{"compound": "amorphous oxide with a metal composition of In:Ga:Zn = 4:1:1", "system": "Zn atom (bonded to 5 O at 2.02 to 2.22 Å) (the higher in coupling of 2 such), defect-free, quenched sample 4", "method": "HSE06 on r²SCAN geometries", "remark": "such values missed their lab check; a learned potential made the glass", "C_Q(⁶⁷Zn) [MHz]": 15.8}
{"compound": "amorphous oxide with a metal composition of In:Ga:Zn = 1:1:4", "system": "Zn atom (bonded to 5 O; to 4 O without the defect; 3.38 Å from the defect) at interstitial H (charge -1; as a hydroxyl; nearest metals Zn at 2.2 Å, Zn at 2.3 Å, In at 2.5 Å, Zn at 2.7 Å and Zn at 2.9 Å)", "method": "LAK on r²SCAN geometries", "remark": "such values missed their lab check; a learned potential made the glass; metals trap two of the electrons, and in HSE06 such forms are almost never as stable as charge +1; includes a lasting rearrangement of the glass", "C_Q(⁶⁷Zn) [MHz]": -12.4}
{"compound": "amorphous InGaZnO4", "system": "Zn atom (bonded to 4 O; 3.23 Å from the defect) at interstitial H (charge -1; as H on metal; nearest metals Ga at 1.7 Å, Zn at 1.7 Å, Zn at 2.8 Å, Ga at 3.1 Å and Zn at 3.2 Å)", "method": "DFT-r2SCAN", "remark": "such values missed their lab check; a learned potential made the glass; usually not the lowest form at this charge", "C_Q(⁶⁷Zn) [MHz]": -16.7, "asymmetry parameter of the nuclear quadrupole interaction": 0.77}
{"compound": "amorphous In-Zn oxide (In:Zn = 1:1)", "system": "Zn atom (bonded to 4 O; 3.06 Å from the defect) at an O vacancy holding two H (charge +2; as one H on metal and a hydroxyl; the missing O was bonded to 4 In; nearest metals In at 1.9 Å, In at 2.2 Å, In at 2.3 Å, In at 2.3 Å and Zn at 3.5 Å)", "method": "HSE06 on r²SCAN geometries", "remark": "such values missed their lab check; a learned potential made the glass", "C_Q(⁶⁷Zn) [MHz]": -25.6}
{"compound": "amorphous oxide with a metal composition of In:Ga:Zn = 2:1:1", "system": "Zn atom (bonded to 4 O and 1 H; to 5 O without the defect; 2.16 Å from the defect) at an O vacancy holding one H (charge +1; as H on metal; the missing O was bonded to 2 In, 1 Ga and 1 Zn; nearest metals In at 2.1 Å, Zn at 2.2 Å, In at 2.2 Å, Ga at 2.5 Å and Zn at 3.0 Å)", "method": "HSE06 on r²SCAN geometries", "remark": "such values missed their lab check; a learned potential made the glass", "C_Q(⁶⁷Zn) [MHz]": 24.4}
{"compound": "amorphous Ga-Zn oxide (Ga:Zn = 1:5)", "system": "Zn atom (bonded to 4 O; 3.68 Å from the defect) at interstitial H (charge -1; as H on metal; nearest metals Zn at 1.6 Å, Zn at 2.7 Å, Zn at 2.8 Å, Zn at 3.0 Å and Zn at 3.2 Å)", "method": "HSE06 on r²SCAN geometries", "remark": "such values missed their lab check; a learned potential made the glass; usually not the lowest form at this charge; includes a lasting rearrangement of the glass", "C_Q(⁶⁷Zn) [MHz]": 21.6}
{"compound": "amorphous In-Ga-Zn oxide (In:Ga:Zn = 5:1:6)", "system": "Zn atom (bonded to 4 O at 1.99 to 2.05 Å), defect-free, quenched sample 4", "method": "r²SCAN with semicore states", "remark": "such values missed their lab check; a learned potential made the glass", "C_Q(⁶⁷Zn) [MHz]": 16.3}
{"compound": "amorphous Ga-Zn oxide (Ga:Zn = 1:2)", "system": "Zn atom (bonded to 5 O; 3.25 Å from the defect) at interstitial H (charge -1; as H on metal; nearest metals Zn at 1.6 Å, Zn at 1.7 Å, Zn at 2.9 Å, Ga at 3.0 Å and Zn at 3.2 Å)", "method": "DFT-r2SCAN", "remark": "such values missed their lab check; a learned potential made the glass; usually not the lowest form at this charge", "C_Q(⁶⁷Zn) [MHz]": -29.7, "asymmetry parameter of the nuclear quadrupole interaction": 0.81}
{"compound": "a-InZnO (In:Zn = 1:3)", "system": "Zn atom (bonded to 5 O; 3.78 Å from the defect) at an O vacancy holding one H (charge -1; as H on metal; the missing O was bonded to 2 In and 2 Zn; nearest metals Zn at 1.8 Å, In at 2.0 Å, In at 2.3 Å, Zn at 2.4 Å and Zn at 3.3 Å)", "method": "HSE06 on r²SCAN geometries", "remark": "such values missed their lab check; a learned potential made the glass; it may ionize in a larger cell; metals trap two of the electrons, and in HSE06 such forms are almost never as stable as charge +1", "C_Q(⁶⁷Zn) [MHz]": -21.0}
{"compound": "amorphous oxide with a metal composition of In:Ga:Zn = 1:4:1", "system": "Zn atom (bonded to 4 O at 1.94 to 2.08 Å), defect-free, quenched sample 2", "method": "HSE06 on r²SCAN geometries", "remark": "such values missed their lab check; a learned potential made the glass", "C_Q(⁶⁷Zn) [MHz]": 18.3}
{"compound": "amorphous In-Ga-Zn oxide (In:Ga:Zn = 1:3:6)", "system": "Zn atom (bonded to 4 O at 1.94 to 2.09 Å), defect-free, quenched sample 4", "method": "LAK on r²SCAN geometries", "remark": "such values missed their lab check; a learned potential made the glass", "C_Q(⁶⁷Zn) [MHz]": 16.8}
{"compound": "amorphous oxide with a metal composition of In:Ga:Zn = 3:1:1", "system": "Zn atom (bonded to 4 O; 3.29 Å from the defect) at an O vacancy (charge 0; the missing O was bonded to 1 In and 3 Zn; nearest metals In at 1.2 Å, Zn at 2.0 Å, Zn at 2.4 Å, Zn at 2.8 Å and Zn at 3.3 Å)", "method": "LAK on r²SCAN geometries", "remark": "such values missed their lab check; a learned potential made the glass", "C_Q(⁶⁷Zn) [MHz]": -18.1}
{"compound": "amorphous oxide with a metal composition of In:Ga:Zn = 1:3:2", "system": "Zn atom (bonded to 5 O; 3.53 Å from the defect) at an O vacancy (charge 0; the missing O was bonded to 2 Ga and 1 Zn; nearest metals Ga at 1.5 Å, Ga at 1.8 Å, Zn at 2.7 Å, Ga at 3.4 Å and Zn at 3.5 Å)", "method": "LAK on r²SCAN geometries", "remark": "such values missed their lab check; a learned potential made the glass", "C_Q(⁶⁷Zn) [MHz]": -9.0}
{"compound": "amorphous oxide with a metal composition of In:Ga:Zn = 1:2:1", "system": "Zn atom (bonded to 4 O; 3.92 Å from the defect) at interstitial H (charge -1; as H on metal; nearest metals Zn at 1.5 Å, Ga at 2.1 Å, In at 3.3 Å, Zn at 3.4 Å and Ga at 3.5 Å)", "method": "HSE06 on r²SCAN geometries", "remark": "such values missed their lab check; a learned potential made the glass; usually not the lowest form at this charge; includes a lasting rearrangement of the glass", "C_Q(⁶⁷Zn) [MHz]": 16.9}
{"compound": "amorphous oxide with a metal composition of In:Ga:Zn = 1:1:2", "system": "Zn atom (bonded to 4 O; 3.65 Å from the defect) at an O vacancy holding one H (charge +1; as H on metal; the missing O was bonded to 2 In and 2 Zn; nearest metals Zn at 1.8 Å, In at 2.1 Å, In at 2.3 Å, Zn at 2.5 Å and In at 3.1 Å)", "method": "LAK on r²SCAN geometries", "remark": "such values missed their lab check; a learned potential made the glass", "C_Q(⁶⁷Zn) [MHz]": -18.2}
{"compound": "amorphous oxide with a metal composition of In:Ga:Zn = 4:2:3", "system": "Zn atom (bonded to 4 O; 3.95 Å from the defect) at an O vacancy holding two H (charge +2; as one H on metal and a hydroxyl; the missing O was bonded to 2 In and 2 Ga; nearest metals Ga at 1.8 Å, Ga at 2.2 Å, In at 2.4 Å, In at 2.5 Å and Zn at 3.5 Å)", "method": "LAK on r²SCAN geometries", "remark": "such values missed their lab check; a learned potential made the glass", "C_Q(⁶⁷Zn) [MHz]": 19.8}
{"compound": "amorphous oxide with a metal composition of In:Ga:Zn = 2:1:2", "system": "Zn atom (bonded to 4 O; 3.19 Å from the defect) at an O vacancy holding one H (charge +1; as H on metal; the missing O was bonded to 1 In and 2 Ga; nearest metals Ga at 2.1 Å, Ga at 2.4 Å, In at 2.7 Å, Zn at 3.2 Å and Zn at 3.2 Å)", "method": "HSE06 on r²SCAN geometries", "remark": "such values missed their lab check; a learned potential made the glass", "C_Q(⁶⁷Zn) [MHz]": -15.5}
{"compound": "amorphous oxide with a metal composition of In:Ga:Zn = 2:1:3", "system": "Zn atom (neighbours O at 1.93, 2.09 and 2.12 Å; H at 1.62 Å; nearest metal Zn at 2.94 Å; 1.62 Å from the defect) at an O vacancy holding two H (charge 0; as two H on metals; the missing O was bonded to 1 In, 1 Ga and 2 Zn; nearest metals Ga at 1.9 Å, Zn at 2.1 Å, Zn at 2.1 Å, In at 2.4 Å and Zn at 3.3 Å)", "method": "HSE06 on r²SCAN geometries", "remark": "such values missed their lab check; a learned potential made the glass", "C_Q(⁶⁷Zn) [MHz]": -28.2, "asymmetry parameter of the nuclear quadrupole interaction": 0.25}
{"compound": "a-InZnO (In:Zn = 2:1)", "system": "Zn atom (bonded to 5 O; to 4 O without the defect; 2.47 Å from the defect) at interstitial H (charge -1; as a hydroxyl; nearest metals Zn at 2.5 Å, Zn at 2.6 Å, In at 2.6 Å, In at 2.6 Å and In at 2.8 Å)", "method": "LAK on r²SCAN geometries", "remark": "such values missed their lab check; a learned potential made the glass; it may ionize in a larger cell; metals trap two of the electrons, and in HSE06 such forms are almost never as stable as charge +1; includes a lasting rearrangement of the glass", "C_Q(⁶⁷Zn) [MHz]": 17.0}
{"compound": "a-InZnO (In:Zn = 1:2)", "system": "Zn atom (bonded to 4 O; 3.57 Å from the defect) at an O vacancy holding two H (charge +2; as one H on metal and a hydroxyl; the missing O was bonded to 2 In and 2 Zn; nearest metals Zn at 2.0 Å, In at 2.1 Å, In at 2.6 Å, Zn at 3.0 Å and Zn at 3.0 Å)", "method": "LAK on r²SCAN geometries", "remark": "such values missed their lab check; a learned potential made the glass", "C_Q(⁶⁷Zn) [MHz]": 23.0}